Calculated properties

| Compound | Case | Method | Remark | Adsorption energy (negative if bound) [eV] |
|---|---|---|---|---|
| Si2Cl6 adsorbed on Si(111), with one CH3 on each top Si atom | coverage 0.87 per nm², intact | RPBE-D3//r2SCAN+rVV10 | not checked against measurements | -0.35 |
| HfCl$_4$ adsorbate on chlorinated P2_1/c HfO$_2$(-111), 2.3 terminal and 6.9 bridging Cl nm⁻² | molecular adsorbate, areal density 0.76 nm⁻² | r2SCAN+rVV10 | not checked against measurements | -0.55 |